Computed values

Compound & Space group & Case & Functional & Remark & Result \\
\hline
cobalt metal & P63/mmc & freestanding 2.97 nm (0001) film, 15-monolayer film, J ∥ [1-100], 300 K & PBEsol & not checked against measurements & ballistic conductance per width 42.9 G₀/nm; ballistic conductance per cross-sectional area 1.12 ×10¹⁵ S/m²; ratio to the bulk's ballistic conductance per area 1.03; ratio to the bulk's conductivity (at the same constant relaxation time) 1.02; share of the ballistic conductance in the majority spin channel 42 % \\
amorphous InGaZnO4 & - & O atom (bonded to 1 In, 1 Ga and 1 Zn at 1.81 to 2.10 Å), defect-free, quenched sample 3 & HSE06 on r²SCAN geometries & such values missed their lab check; a learned potential made the glass & quadrupole coupling C_Q of ¹⁷O 5.19 MHz \\
wurtzite AlN with Mg on 8.33% of the cation sites and Hf on 8.33% of the cation sites & - & (0001) film at 0% biaxial strain, one quasi-random Al40Mg4Hf4N48 cell, single domain & r2SCAN & not checked against measurements & elastic constant C11 356 GPa; elastic constant C12 139 GPa; elastic constant C13 114 GPa; elastic constant C33 305 GPa; elastic constant C44 110 GPa \\
isolated Ga atom on defective free-standing ML 1H-TaS2 (one V_S, upper S sublayer) & - & binding site reached from above the sheet & rev-vdW-DF2 & the same calculation in r2SCAN+rVV10 missed its lab check & height above the sheet's mid-plane 3.28 Å \\
adlayer of Cp on Si-terminated IrSi(011) (axes b < a < c) & - & surface cell area 1.57 nm² & r²SCAN+rVV10//rev-vdW-DF2 & not checked against measurements & mean formation energy per adsorbate (5.1 per nm², against CH4(g) and H2(g)) 6.07 eV \\
elemental silicon & - & interstitial Ta atom, total spin moment of 3 μB in the +2 charge state and 2 μB in the +1 charge state & HISS & the spin is unsure; such values missed their lab check & vertical emission energy if radiative (electron capture at charge +2) 0.84 eV; vertical photoionization energy (electron release from charge +1) 1.02 eV; vertical emission energy if radiative (hole capture at charge +1) 0.40 eV; vertical photoionization energy (hole release from charge +2) 0.57 eV \\
zinc-blende Ge0.5Si0.5 & - & Pb atom occupying a Si lattice site, single-mode relaxation time approximation, ordered lattice, neutral defects, n_def = 1e20 cm⁻³, T = 300 K & r²SCAN + T-matrix and Boltzmann transport & this method missed its lab check; the real, disordered material conducts heat much less well & phonon frequency (below which 50% of the heat is carried) 2.6 THz; phonon mean free path (below which 50% of the heat is carried) 110 nm \\
the reaction Hf(N(CH3)2)(NH2)* → Hf(HN(CH3)2)(NH)* on Hf/N-terminated HfN(100) & - & - & harmonic transition-state theory on optB88-vdW//rev-vdW-DF2 & the same calculation in rev-vdW-DF2 missed its lab check on barriers; the program warned about an electronic state & log10 of the forward rate constant in s⁻¹ (200 °C) -7.8; log10 of the forward rate constant in s⁻¹ (300 °C) -3.9; log10 of the forward rate constant in s⁻¹ (400 °C) -1.3; log10 of the backward rate constant in s⁻¹ (300 °C) 5.3 \\
Mo substituting for Al at the (101)[010] symmetric tilt grain boundary in θ-CuAl2 & - & substituting on the most open Al site, one solute atom per 0.92 nm² & r2SCAN & not checked against measurements; a lower structure of the clean boundary exists & segregation energy from a substitutional site in bulk CuAl2 (negative if bound) 0.20 eV \\
an adlayer of CH3 on Co/Si-terminated CoSi2(110) & - & 1.21 nm² cell & r²SCAN+rVV10//rev-vdW-DF2 & not checked against measurements & mean adsorption energy per adsorbate (negative if bound) (0.8 per nm²) -2.22 eV; mean adsorption energy per adsorbate (negative if bound) (3.3 per nm²) -2.33 eV; mean adsorption energy per adsorbate (negative if bound) (4.9 per nm²) -2.33 eV; mean adsorption energy per adsorbate (negative if bound) (6.6 per nm²) -2.21 eV; mean adsorption energy per adsorbate (negative if bound) (8.2 per nm²) -2.12 eV; mean adsorption energy per adsorbate (negative if bound) (9.9 per nm²) -1.95 eV \\
HF* + * → F* + H* on Si-terminated TaSi2(10-12), with * a surface site & - & - & harmonic transition-state theory on r²SCAN+rVV10//rev-vdW-DF2 & the same calculation in rev-vdW-DF2 missed its lab check on barriers & log10 of the forward rate constant in s⁻¹ (200 °C) 11.1; log10 of the forward rate constant in s⁻¹ (300 °C) 11.1; log10 of the forward rate constant in s⁻¹ (400 °C) 11.1; log10 of the backward rate constant in s⁻¹ (300 °C, per site at unit coverages) -0.7; log10 of the reaction probability per collision from the gas (300 °C) -0.9 \\
the gas-phase ion-pair formation e⁻ + Sb(CF3)Cl2 → Sb(CF3)Cl⁺ + Cl⁻ + e⁻ & - & - & B2GP-PLYP-D3(BJ)//ωB97X-D3(BJ) & not checked against measurements & thermochemical threshold energy at 0 K 8.51 eV \\
β-gallium sesquioxide & - & Pt atom occupying a Ga lattice site, Ga_oct site, charge state +1, n_def = 1 × 10²⁰ cm⁻³, scattering by free carriers not included & r²SCAN + T-matrix and Boltzmann transport & this method missed its lab check on dopants that give free carriers; the defect's scattering is probably a little low & mean phonon-defect scattering rate (1.5 THz) 2.0 ns⁻¹; mean phonon-defect scattering rate (2 THz) 7.1 ns⁻¹; mean phonon-defect scattering rate (3 THz) 23 ns⁻¹; mean phonon-defect scattering rate (4 THz) 41 ns⁻¹; mean phonon-defect scattering rate (6 THz) 46 ns⁻¹ \\
bare Rh(111) surface & - & surface Rh atom (bonded to 9 Rh, and to C of the adsorbate; 0.2 Å above the adsorbate-free surface's top heavy atom; one of 2 alike) beside intact adsorbed aniline, adsorbate coverage of 1.01 per nm² & RPBE ΔSCF on r²SCAN+rVV10 geometries & its lab check passed, but had no case like this & core-level Rh 3d5/2 binding energy (from the Fermi level, calibrated to one measured line) 306.84 eV; core-level Rh 3d5/2 binding-energy shift (relative to the substrate's own line) -0.38 eV \\
alpha-aluminum(III) oxide & - & P atom occupying an O lattice site, defect charge of +1 & r2SCAN & - & Bader charge of O (one atom 4.2 Å from the defect's centre) -1.67 e; Bader charge of O (one atom 4.3 Å from the defect's centre) -1.67 e; Bader charge of Al (one atom 4.5 Å from the defect's centre) 2.49 e; Bader charge of O (one atom 4.6 Å from the defect's centre) -1.67 e \\
the reaction SiH4* + F* → SiH3* + HF* on Mo(111) & - & - & r²SCAN+rVV10//rev-vdW-DF2 & the same calculation in rev-vdW-DF2 missed its lab check; the barrier may be far too high, as the path may not begin at the reactant's lowest pose; probably too high; only an estimate, as no saddle converged & activation barrier from the separately adsorbed reactants 0.47 eV \\
In-Ga-Zn oxide (amorphous, 4:1:1 metal atomic ratio) & - & H atom (neighbours Zn at 1.70 Å (which has 4 O); nearest O at 2.25 and 2.33 Å) with the most spin in its sphere at interstitial H (charge 0; as H on metal; nearest metals Zn at 1.7 Å, In at 2.5 Å, In at 2.7 Å, Zn at 2.9 Å and In at 3.1 Å) & HSE06 on r²SCAN geometries & a learned potential made the glass; the structure isn't a minimum in HSE06; this form is never the stable one in HSE06 & isotropic ¹H hyperfine coupling 969 MHz; principal ¹H hyperfine value (smallest in size) 968 MHz; principal ¹H hyperfine value (middle in size) 969 MHz; principal ¹H hyperfine value (largest in size) 971 MHz \\
hydrogen-terminated Al0.25Ga0.75N(000-1) surface & - & reaction Mg(C5H5)2(g) + H* → MgC5H5* + C5H6(g) (exchange with a surface group; the molecule's C atom bonds to the surface group's H atom, and the rest of the molecule stays on the surface) at a surface N atom, H-covered to 0.75 monolayer, 1.04 nm² periodic surface cell & rev-vdW-DF2//r²SCAN+rVV10 & not checked against measurements; crowded by its periodic images; includes a rearrangement after desorption; one random arrangement of the alloy & overall barrier (largest rise from any state to a later one, desorption included) 1.30 eV \\
asymmetric CSL boundary of fcc Cu with an S interstitial, Σ75, 52.2°, (3 -4 0)/(2 -11 10) & - & MLIP stability rank 33/62 (rank 1 most stable), solute coverage 1.04 atoms/nm² & PBEsol + Landauer transport & the same calculation in r2SCAN missed its lab check on pure metals' clean boundaries; the solute changed the boundary's structure & specific resistance added to the clean boundary's 0.103 fΩ m²; specific resistance 0.299 fΩ m²; mean electron reflection probability 25.9 %; Landauer conductance per area 0.8665 ×10¹⁵ S/m² \\
monoclinic ZrO2 & P21/c & vacancy of O, charge +1, spin 1/2, on the O site with 3 Zr at a mean 2.09 Å, about C1 symmetry, nucleus: O with 3 Zr at 2.06 to 2.12 Å, 3.63 Å from the atom with the most spin & DD-PBE0 on HSE06 geometries & - & isotropic ¹⁷O hyperfine coupling a -7.92 MHz; axial ¹⁷O hyperfine coupling b (A∥ = a + 2b) -2.74 MHz; quadrupole coupling eQVzz/h of ¹⁷O 0.74 MHz; net spin on the atom (in its Voronoi cell) 0.041 electrons \\
ThCr2Si2-type LaPd2As2 & - & r2SCAN lattice parameters and atomic positions & r²SCAN+SOC + Boltzmann transport with a constant mean free path & not checked against measurements & transverse orbital magnetoresistance Δρ/ρ (averaged over three axes, with field times mean free path at 100 T nm) 0.86 %; transverse orbital magnetoresistance Δρ/ρ (averaged over three axes, with field times mean free path at 1000 T nm) 22 %; longitudinal orbital magnetoresistance Δρ/ρ (averaged over three axes, with field times mean free path at 100 T nm) 0.51 %; longitudinal orbital magnetoresistance Δρ/ρ (averaged over three axes, with field times mean free path at 1000 T nm) 12 % \\
oxygen vacancy in 2:1:2 amorphous In-Ga-Zn oxide (In:Ga:Zn cation ratio) & - & - & HSE06 + transition-state theory with r²SCAN prefactors & a learned potential made the glass; not checked against measurements & standard deviation over samples of the activation energy of the defect's diffusivity (charge +2, 100 to 400 °C) 0.13 eV \\
gas-phase ion-pair formation e⁻ + Si(OH)(OtBu) → Si(OtBu)⁺ + OH⁻ + e⁻ & - & - & B2GP-PLYP-D3(BJ)//ωB97X-D3(BJ) & not checked against measurements & thermochemical threshold energy at 0 K 9.31 eV \\
Al,Y-codoped polar orthorhombic (Pca2_1) Hf0.5Zr0.5O2 with Al on 3.12% and Y on 3.12% of the cation sites and compensating vacancies on 1.56% of the O sites & - & all stresses relaxed to zero, one SQS model Hf15Zr15AlYO63, homogeneous (not domain-wall) switching with polar and spacer layers swapped & r2SCAN & not checked against measurements & energy of the reversed state relative to the start, with the dopants left in place 21.8 meV per formula unit; spontaneous polarization (half the charge switched along c) 44.0 μC/cm² \\